DFT results

| crystal | space group | system | functional | result |
|---|---|---|---|---|
| tetragonal Rb$_2$KScF$_6$ (rubidium potassium scandium fluoride) | I4/m, tetragonal | (001)-oriented surface, top layer a half-occupied layer of Rb, then F, from the bulk band edges | HSE06 | conduction band minimum below the vacuum level -0.90 eV |
| marcasite iron ditelluride | Pnnm, orthorhombic | (010)-oriented surface, top layer Te, then Fe | r²SCAN | γ$_{surf}$ 0.95 J/m² |